Simulation summary

| formula | symmetry | system | theory | remark | result |
|---|---|---|---|---|---|
| tetragonal (P42/nmc) ZrO2 | - | clamped to the polar phase's (111) plane at -1% biaxial strain, in its own lowest orientation | DFT (LDA) | not checked against measurements | direction-averaged optical permittivity 5.60 |
| gas-phase fragmentation [FSO3H]⁺ → [SO2F]⁺ + OH | - | parent molecule: fluorosulfonic acid | ωB97M-V//ωB97X-D3(BJ) | not checked against measurements | dissociation energy D_0 2.46 eV |
| antipolar Pbca phase of ZrO2 with 18.8% Ti substitution on the cation sublattice | - | stress-free, Zr26Ti6O64 SQS supercell, one configuration | r2SCAN+rVV10 | - | mean qB(Ti) 2.35 e; mean qB(Zr) 2.69 e; mean qB(O) -1.31 e |
| exit-channel complex of the gas-phase CrO2Cl2 + Zn(C2H5)2 → CrO2(C2H5)Cl + Zn(C2H5)Cl ligand exchange | - | singlet state | ωB97X-D3(BJ) | - | entropy with respect to the infinitely separated reactants (298 K, 1 bar) -166.1 J/(mol K); net charge of the first reactant fragment from Hirshfeld population analysis -0.34 e |
| polar Pca2₁ ZrO2 with cation-site fractions of 3.12% Gd and 3.12% Nb | - | zero external stress, one Zr30GdNbO64 SQS supercell, one domain, index 1 for the long axis and 3 for the polar axis, pointing along P relative to fluorite | DFT-PBEsol | not checked against measurements | elastic stiffness coefficient c44 (Voigt notation) 80 GPa; elastic stiffness coefficient c55 (Voigt notation) 82 GPa; elastic stiffness coefficient c66 (Voigt notation) 118 GPa |
| gas-phase dissociative electron attachment e⁻ + HfCl4(NMe3) → HfCl3(NMe3) + Cl⁻ | - | - | B2GP-PLYP-D3(BJ)//ωB97X-D3(BJ) | not checked against measurements | thermochemical threshold at 0 K 1.68 eV |
| tetragonal CaAu2Ge2 | I4/mmm, tetragonal | after r2SCAN structural relaxation | LAK + Boltzmann transport with a constant mean free path | not checked against measurements | transverse orbital magnetoresistance Δρ/ρ at Bλ = 100 T nm (averaged over three axes) 0.84 %; transverse orbital magnetoresistance Δρ/ρ at Bλ = 1000 T nm (averaged over three axes) 25 %; ordinary (orbital) longitudinal magnetoresistance averaged over three axes at a field–mean-free-path product of 100 T nm 0.25 %; ordinary (orbital) longitudinal magnetoresistance averaged over three axes at a field–mean-free-path product of 1000 T nm 8.2 % |
| one Cs atom on free-standing pristine monolayer 1H-MoS2 | - | where it lands, in a periodic sheet of 81 atoms | HSE06+rVV10 on r2SCAN+rVV10 geometries | the spin state depends on the k-mesh | HOMO energy relative to the vacuum level on the atom's side -3.27 eV; LUMO energy relative to the vacuum level on the atom's side -2.99 eV |
| the gas-phase dissociative ionization e⁻ + WF5(NHMe) → WF5⁺ + NHMe + 2 e⁻ | - | - | B2GP-PLYP-D3(BJ)//ωB97X-D3(BJ) | not checked against measurements | thermochemical threshold at 0 K 12.42 eV |
| freestanding HfO2 membrane with (111) faces and 5 cation layers, derived from the polar oIII polymorph (Pca2_1) | - | top and bottom surfaces each with 3 adsorbed H2O per 45 Å² cell, polar direction c | r2SCAN+rVV10 | not checked against measurements | (d_1,2 − d_bulk)/d_bulk for cation planes numbered from the +P face 1.3 %; (d_2,3 − d_bulk)/d_bulk for cation planes numbered from the +P face 0.9 %; (d_3,4 − d_bulk)/d_bulk for cation planes numbered from the +P face 0.7 %; (d_4,5 − d_bulk)/d_bulk for cation planes numbered from the +P face 0.4 % |
| monoclinic P21/c Hf0.5Zr0.5O2 with uncompensated V_O on 1.56% of the O sites | - | lattice-matched to the polar phase's (001) plane under 0% biaxial strain, own minimum-energy orientation, cation disorder from a single Hf16Zr16O63 SQS | r2SCAN+rVV10 | - | average volume per cation 34.31 Å³; average biaxial film stress σf (compressive negative) -0.8 GPa |
| solid Ga2(C4H10N2O2)(Me)4 (C4H10N2O2 has SMILES CN([O-])CCN(C)[O-]) | - | molecular crystal, space group Pbcn, 4 formula units per primitive cell | rev-vdW-DF2 | - | shortest intermolecular d(Ga···C) 4.24 Å |